DFT results

V substituted at the Ni position in non-crystalline Ni50Ta50, mean over sites by RPBE on r²SCAN geometries (remark: the same calculation in r2SCAN missed its lab check; a learned potential made the glass; only 1 site gave a value; sites were chosen for an easy hop of the host's atom) → activation energy of the vacancy hop relative to Ni's own (barrier difference less binding) 0.04 eV